DFT results

1. ordered Hf₀.₅Zr₀.₅O₂ (Pc), H interstitial defect adjacent to Mg incorporated on the Hf sublattice, polar o-phase, (001) planes stacked Hf/Zr/Hf/Zr, q = 0, spin state S = 1/2, local symmetry ~C1: HSE06 hybrid DFT (remark: this charge is never the stable one) net unpaired spin on all hydrogen atoms combined 0.00 electrons, net unpaired spin on all hafnium atoms combined -0.01 electrons, net unpaired spin on all magnesium atoms combined -0.01 electrons, net unpaired spin on all oxygen atoms combined 1.03 electrons, net unpaired spin on all zirconium atoms combined -0.02 electrons
2. HfO2 (Pca21), La on Hf's site next to interstitial H, charge -1, spin 1/2, about C1 symmetry: r2SCAN on HSE06 geometries (remark: this charge is never the stable one; the electron may be partly the host's own) net unpaired spin on all hydrogen atoms combined 0.49 electrons, net unpaired spin on all hafnium atoms combined 0.06 electrons, net unpaired spin on all lanthanum atoms combined 0.01 electrons, net unpaired spin on all oxygen atoms combined 0.43 electrons